Simulation summary

According to rev-vdW-DF2, AlH(hexafluoroacetylacetonato) on the (111) surface of iridium (hfac: hexafluoroacetylacetonate) (remark: a bond is so stretched that an adsorbate may be little more than its pieces; some starts fell apart, so it may be short-lived) has a longest C-C bond length in the adsorbate of 1.54 Å and a max. C-F bond length (adsorbate) of 1.37 Å.

At the rev-vdW-DF2 level, cyclo[CH2CH2CH2CH2CH2] adsorbed on Al-terminated γ-TiAl(110) shows a longest C-C bond length in the adsorbate of 1.55 Å.

According to rev-vdW-DF2, adsorbed cyclo-CH(CH$_{3}$)CH$_{2}$CH$_{2}$CH$_{2}$CH$_{2}$CH$_{2}$ on the (110) surface of molybdenum has a longest C-C bond length in the adsorbate of 1.53 Å.

According to rev-vdW-DF2, Ti(CH3CH(CH2)CH3)Cl3 adsorbed on Al-terminated Al3Ti(110) has a longest C-C bond length in the adsorbate of 1.56 Å and a max. Ti-Cl bond length (adsorbate) of 2.48 Å.

According to rev-vdW-DF2, Ni(CH2CCH2) adsorbed on Ni-terminated δ-Ni2Si(100) (axes b < a < c) has a longest C-C bond length in the adsorbate of 1.41 Å.

According to rev-vdW-DF2, Sc(Me-amd)Cp adsorbed on Al/Sc-terminated Al3Sc(111) (Me-amd: N,N'-dimethylacetamidinate) has a longest C-C bond length in the adsorbate of 1.50 Å.

At the rev-vdW-DF2 level, Ti(cyclo[CCHCHCHCH])Cl3 adsorbed on Si/Ti-terminated Ti5Si3(0001) (remark: a bond is so stretched that an adsorbate may be little more than its pieces; the program warned about an electronic state) shows a longest C-C bond length in the adsorbate of 1.49 Å and a max. Ti-Cl bond length (adsorbate) of 2.48 Å.

At the rev-vdW-DF2 level, cyclo[CH(SiI$_{2}$)CHCHCHCH] on Si-terminated tetragonal MoSi$_{2}$(112) (remark: the surface itself rearranges) shows a longest C-C bond length in the adsorbate of 1.56 Å.

At the rev-vdW-DF2 level, CpH adsorbed on Al/Ni-terminated NiAl(110) precovered with 6.4 Al(CH3) per nm² (0.94 nm² cell) shows a longest C-C bond length in the adsorbate of 1.50 Å.

At the rev-vdW-DF2 level, SiH3N(C(CH3)(NCH(CH3)2))(CH(CH3)2) adsorbed on Co(0001) (remark: some starts fell apart, so it may be short-lived) shows a longest C-C bond length in the adsorbate of 1.53 Å, a max. C-N bond length (adsorbate) of 1.49 Å, a N-Si bond length of the adsorbed species of 1.76 Å and a Si-H bond length of the adsorbed species of 1.49 Å.

At the rev-vdW-DF2 level, Rh(CH$_{2}$CHCH$_{2}$)$_{2}$ adsorbed on RhAl(110) exposing both Al and Rh atoms shows a longest C-C bond length in the adsorbate of 1.48 Å.

At the rev-vdW-DF2 level, cyclo[CH(SiH$_{3}$)CHCHCHCH]/CsCl-type RuSi(110) (Ru/Si termination) shows a longest C-C bond length in the adsorbate of 1.53 Å.